First-principles data

compound, case, functional, remark, oxygen absorption energy from H2O gas with release of H2 gas (positive = endothermic) [eV], relative energy vs. surface O [eV]
subsurface O interstitial in Si-terminated C49-TiSi2(021), "axes a < c < b, 1.2 O atoms/nm², most stable site up to 2.37 Å deep", BEEF-vdW on rescaled rev-vdW-DF2 geometries, "the same calculation in rev-vdW-DF2 missed its lab check on pure metals; the real surface would probably be partly covered by its own adatoms; metastable, as a structure with a displaced host atom lies lower", 1.21, 2.41